With r2SCAN+rVV10, we obtain for Sb on Ge's site in cristobalite-like GeSe2 (space group I-42d) a distance from the Sb atom to its nearest neighbour, Se (charge 0) of 2.59 Å, a displacement of the Sb atom from the lattice site (charge 0) of 0.34 Å, a distance from the Sb atom to its nearest neighbour, Se (charge -1) of 2.64 Å and a displacement of the Sb atom from the lattice site (charge -1) of 0.57 Å. With r2SCAN+rVV10, we obtain for a Sb atom occupying a Se lattice site in arsenic(III) selenide (As2Se3) (space group C2/m, #12) (Wyckoff position 4i, 3-fold coordinated by As, average bond length 2.58 Å) a distance from the Sb atom to its nearest neighbour, Se (charge +3) of 2.60 Å, a displacement of the Sb atom from the lattice site (charge +3) of 1.72 Å, a distance from the Sb atom to its nearest neighbour, Se (charge +1) of 2.57 Å, a displacement of the Sb atom from the lattice site (charge +1) of 0.84 Å, a distance from the Sb atom to its nearest neighbour, As (charge -1) of 2.70 Å and a displacement of the Sb atom from the lattice site (charge -1) of 0.33 Å. With r2SCAN+rVV10, we obtain for a Sb atom occupying a W lattice site in 2H-tungsten(IV) selenide (space group P6_3/mmc, #194) a distance from the Sb atom to its nearest neighbour, Se (charge 0) of 2.61 Å, a displacement of the Sb atom from the lattice site (charge 0) of 0.30 Å, a distance from the Sb atom to its nearest neighbour, Se (charge -1) of 2.62 Å, a displacement of the Sb atom from the lattice site (charge -1) of 0.29 Å, a distance from the Sb atom to its nearest neighbour, Se (charge -2) of 2.66 Å and a displacement of the Sb atom from the lattice site (charge -2) of 0.18 Å. With DD-RSH-CAM, we obtain for a Sb atom occupying a Cd lattice site in wurtzite cadmium(II) selenide a distance from the Sb atom to its nearest neighbour, Se (charge +3) of 2.50 Å, a displacement of the Sb atom from the lattice site (charge +3) of 0.02 Å, a distance from the Sb atom to its nearest neighbour, Se (charge +2) of 2.64 Å, a displacement of the Sb atom from the lattice site (charge +2) of 0.01 Å, a distance from the Sb atom to its nearest neighbour, Se (charge +1) of 2.71 Å and a displacement of the Sb atom from the lattice site (charge +1) of 0.04 Å.